Simulation summary

Calculations on ordered AlAs0.5Sb0.5 in P-4m2 with WC yield a lowest zone-center optical phonon frequency (negative if imaginary) of 73.54 cm⁻¹.

Calculations on Fe2Ni in Cmme with rSCAN yield a density of states within about 0.2 eV of the Fermi energy of 0.744 states/eV per atom, a spin polarisation near the Fermi level of -61.29 % and a largest single-site spin moment (m_max) of 2.766 μB.